First-principles data

formula  symmetry  theory  remark  formation energy [eV/atom]
Y5Ir2Sb  I4/mcm  HSE06  -  -0.94
monoclinic Hf1 Se8 Sn1 Ta2  P2/m  LDA  doubtful: it includes the strain energy of another functional's geometry  -0.78